Simulation summary

When a Ca–Li defect pair (Ca<sub>Ga</sub>–Li<sub>Ga</sub>) in monoclinic gallium(III) oxide (charge -2, spin 1/2, on the Ga site with 4 O at a mean 1.84 Å and the Ga site with 6 O at a mean 2.00 Å, about C1 symmetry, nucleus: O with 1 Ga at 1.93 Å, 1 Li at 1.95 Å and 1 Ca at 2.28 Å, with the most spin) is calculated with DFT-HSE06, the ¹⁷O A-tensor eigenvalue of smallest magnitude is 88.6 MHz, the ¹⁷O HFC principal value A<sub>ii</sub> (second largest in magnitude) is 91.3 MHz, the oxygen-17 hyperfine interaction tensor eigenvalue farthest from zero is -304 MHz and the core spin-polarisation contribution to A<sub>iso</sub>(¹⁷O) is 111 MHz. We ran DFT-HSE06 on an Y–Y defect pair (Y<sub>Zr</sub>–Y<sub>Zr</sub>) in monoclinic zirconium dioxide (charge -1, spin 1/2, about C1 symmetry, nucleus: O with 2 Zr at 2.00 to 2.14 Å and 1 Y at 2.18 Å, 2.87 Å from the atom with the most spin) (remark: this charge is never the stable one) and found that its ¹⁷O A-tensor eigenvalue of smallest magnitude is -0.99 MHz, its ¹⁷O HFC principal value A<sub>ii</sub> (second largest in magnitude) is -1.30 MHz, its oxygen-17 hyperfine interaction tensor eigenvalue farthest from zero is -18.5 MHz and its core spin-polarisation contribution to A<sub>iso</sub>(¹⁷O) is 4.76 MHz.